NbSn2S6 (R-3), two-dimensional crystal, 2L / r²SCAN / electronic density of states near the Fermi level (within about 0.2 eV) 0.222 states/eV per atom
LaHS2 (P21/m), (100) surface, 15.6 Å film / HSEsol / conduction band minimum below the vacuum level 2.7 eV
Ta2Pd (P4/nmm) / r2SCAN+D3(BJ)-ATM / calculated band gap Eg 0.0 eV
Rb4TeSSe4 (Cm) / r²SCAN / ΔHf -1.0 eV atom⁻¹
InRhO3 perovskite / r²SCAN / ΔHf -1.3 eV atom⁻¹
1T'-TaTe2 (C2/m), As substituting for Te (site 2 of 3), 1 in 18 / r2SCAN+D3(BJ) (remark: doubtful: the cells may differ in a second way, such as a distortion that only some of them made, so their differences needn't come from the stated change) / electronic density of states near the Fermi level (within about 0.4 eV) 0.371 states/eV per atom
Sr3Al2SnGe(100) surface (Imm2), film thickness 8.7 Å / SevenNet-0 (machine-learned potential) / γ_surf 0.6 J m-2
Zn2SiGeAs4 (Ama2) / r²SCAN / mean atomic volume 22 Å³ per atom
Sc3RuAg2 (P4/mmm) / AM05 / electronic density of states near the Fermi level (within about 0.2 eV) 0.733 states/eV per atom
ZnCN2 (R-3m), C_N (q = 0) defect, calculated in a cell of 32 atoms / r²SCAN / average outward displacement of the defect's nearest neighbors 0.035 Å / maximum host-atom displacement 0.058 Å
MgHf4N5, (001) film, about 9 Å thick ({100} on the underlying cubic axes), with Zn for the outermost Mg / PBEsol / mean nearest-neighbor separation 2.152 Å / z_max − z_min of the atomic positions 6.800 Å / minimum distance d_min from a substitution site to any atom in the rest of the slab 2.210 Å
NbMo15 (Pm-3m), neutral Mo vacancy (site 3 of 4), 32-atom cell, Mo-rich / optPBE-vdW (remark: doubtful: it includes the strain energy of another functional's geometry) / energy of formation 2.9 eV
Ca4Au3Sb (I4/mmm) / HSE06 (remark: doubtful) / electronic density of states near the Fermi level (within about 0.4 eV) 0.387 states/eV per atom
Ca2TiPt3Si4 (P-4m2) / AM05 / electronic density of states near the Fermi level (within about 0.4 eV) 0.483 states/eV per atom
BaAgBi (P-6m2), As_Bi defect, x_As = 25% / r²SCAN / lattice parameter a 4.845 Å / c lattice constant 4.788 Å / mean distance between the dopant and its 3 nearest neighbours 2.621 Å / relative change in volume per atom -4.421 %
SrCuIn3 (I4mm), (100) surface, 9.0 Å film / HSE06 (remark: doubtful) / electronic density of states near the Fermi level (within about 0.2 eV) 0.401 states/eV per atom